Calculated properties

With WC, we obtain for BeGaAlSe4 (space group I-4) (+0.8% biaxial strain in the (001) plane) an average volume per atom of 22.2 Å³/atom.
Calculations on ordered BaTe0.6S0.2Se0.2 (space group Cm) with r2SCAN+D3(BJ)-ATM yield a calculated bandgap energy of 1.96 eV.
Calculations on Al2IClBr4 (space group P1) with r2SCAN+D3(BJ) yield a formation energy per atom of -1.43 eV atom⁻¹.
Calculations on ordered SrSn0.25Si0.5Ge0.25O3 (space group P1) with DFT-PBEsol yield a mean high-frequency relative permittivity of 3.238 and an isotropically averaged refractive index n(λ → ∞) of 1.800.
Calculations on MgO (space group P3m1) (on the lattice of ZnO) with r2SCAN+D3(BJ)-ATM yield a calculated bandgap energy of 4.42 eV. Experiment gives unstrained MgO (rock-salt, Fm-3m) a band gap of 7.8 eV (approximate).
Calculations on NbVMo2 (space group P4/mmm) with DFT-r2SCAN (remark: without LO-TO splitting) yield a maximum zone-center phonon frequency (no LO-TO splitting) of 281 cm-1.
Calculations on AgIn2S3I (space group Cm) with DFT-r2SCAN yield an average volume per atom of 28.4 Å³/atom.
Calculations on CoPdGe4 (space group R-3m) (-1% biaxial strain in the (0001) plane) with MGGAC yield a calculated bandgap energy of 0.00 eV.
With DFT-PBEsol, we obtain for ordered K0.5Rb0.5TlO (space group Cm) an average volume per atom of 24.1 Å³/atom.
With DFT-PBEsol, we obtain for A-type La2O3 a VRH shear modulus G of 43.86 GPa, an E_VRH of 117.7 GPa, an elastic tensor component C11 of 216.1 GPa, an elastic tensor component C12 of 130.8 GPa and an elastic tensor component C13 of 86.53 GPa.
Calculations on RbBiTe2 (space group R-3m) with rSCAN yield an average volume per atom of 39.3 Å³/atom.
Calculations on half-Heusler ScAuSn (space group F-43m) (-1% uniaxial strain along [001]) with DFT-r2SCAN yield a ΔE vs. the undeformed cell of 0.734 meV per atom and a stress along the uniaxial loading direction (positive for tension) of -1.024 GPa.
Calculations on NaAuP2 (space group Cm) with AM05 yield a formation energy per atom of -0.25 eV atom⁻¹.
With DFT-PBEsol, we obtain for NaK4NBr2 (space group R-3m) an average volume per atom of 30.4 Å³/atom.
Calculations on ScSeF (space group P63/mmc) with AM05 yield an electron effective mass of 0.34 mₑ.
Calculations on ZnSiN2 (space group R-3m) (at 4 GPa) with DFT-PBEsol yield a lowest Γ-point phonon frequency excluding acoustic modes (imaginary reported as negative) of 105.3 cm-1, an isotropic average of the lattice thermal conductivity tensor at 300 K of 14.90 W/(m K), a phonon thermal conductivity perpendicular to the c-axis at 300 K of 18.83 W/(m K) and an average κ_L at 300 K (isotopically pure) of 15.32 W/(m K).